When In6P5As in P3m1 is calculated with SevenNet-0 (machine-learned potential), the volume is 26.8 Å³ per atom. When Fe3Al in Fm-3m, #225 (P = 2.5 GPa) is calculated with MEAM (force field), the volume is 11.7 Å³ per atom.